First-principles data

Crystal, Space group, System, Method, Remark, Result
Hf3ZrO8, P-4m2, +0.8% biaxial strain in the (110) plane, LDA, doubtful, harmonic average of the effective mass of holes over crystal directions 1.245 m_e
Ba4As3, I-43d, "uniaxial ε_[001] = -4.5%, ε⊥ = 0", PBE, -, density of states within about 0.4 eV of the Fermi energy 0.627 states/eV per atom
MgSnN2, R3m, -, r²SCAN, -, volume 14 Å³ per atom
Pd2AgLi, Fm-3m, -, PET-OMat-S (machine-learned potential), -, Hill shear modulus 14.52 GPa; Young's modulus (Voigt–Reuss–Hill average) 41.48 GPa; single-crystal elastic constant C11 97.98 GPa; single-crystal elastic constant C12 95.28 GPa; single-crystal elastic constant C44 42.14 GPa; Poisson's ratio (Voigt–Reuss–Hill average) 0.428
In2GaP3, Cm, Cm order, r²SCAN, -, theoretical energy band gap 1.3 eV
ordered Sn0.25Si0.75C, Amm2, +1.5% axial strain in the [001] direction, revPBE, -, volume 12 Å³ per atom
Zn3SSeTe, Imm2, -, PBEsol, -, volume 23 Å³ per atom
Sc2GaN3, P-3m1, -, SevenNet-l3i5 (machine-learned potential), -, single-crystal elastic constant C44 68.09 GPa; Poisson's ratio (Voigt–Reuss–Hill average) 0.318; vL (polycrystal) 7.617 km/s; polycrystalline shear wave velocity 3.934 km/s; ΘD (elastic) 590.6 K
Sn2Ge2SeTe3, Cm, "uniaxial ε_[001] = +1.5%, ε⊥ = 0", PBEsol, doubtful: the gap is so narrow that the bands may be crossed or inverted, theoretical lowest direct band-gap energy E_dir 0.358 eV
In4PO4I, C2/m, -, MACE-MPA-0 (machine-learned potential), -, compression modulus 66 GPa
ordered PdGe0.5Si0.5, Pmma, -, LDA, doubtful: it includes the strain energy of another functional's geometry, E_form -0.5 eV/atom
In6AlP3Sb4, Cm, at a pressure of 0.5 GPa, PBEsol, -, unit cell dimension a 7.553 Å; unit-cell parameter b 4.361 Å; length of lattice vector c 25.15 Å; calculated density 5.221 g/cc; ⟨dNN⟩ 2.619 Å
Re2S4Cl5, P1, -, r²SCAN+rVV10, doubtful, harmonic average of the effective mass of holes over crystal directions 5.458 m_e
PtIn2, Fm-3m, -1% biaxial strain in the (001) plane, r²SCAN, without LO-TO splitting, top zone-centre optical mode 142 cm⁻¹
CaPbHf2O6, Amm2, -, PBEsol, -, E_form -3.0 eV/atom
MnSeTe, P21/c, -, PBEsol, -, density of states within about 0.4 eV of the Fermi energy 0.684 states/eV per atom; spin polarisation in the vicinity of the Fermi level 7.81 %; largest atomic spin magnetic moment 3.137 Bohr magnetons